Computed values

With DD-RSH-CAM, we obtain for the Ca_Al defect in zinc-blende AlP (remark: this method missed its lab check) a highest stable charge of 1 e and a lowest stable charge of -1 e.